formula; case; functional; remark; log10 of the reaction probability per collision from the gas (300 °C, if the layer doesn't block it)
reaction Mo(PhEt)2* → Mo(cyclo[C(CHCH3)CHCHCHCHCH])(PhEt)* + H* on Mo(321) precovered with 7.8 H per nm²; 1.67 nm² cell, PhEt: ethylbenzene; harmonic transition-state theory on optB88-vdW//rev-vdW-DF2; "the same calculation in rev-vdW-DF2 missed its lab check on clean surfaces' barriers; any barrier to entering the layer is left out; may be too fast, as any rise to the separated fragments isn't counted"; 0.0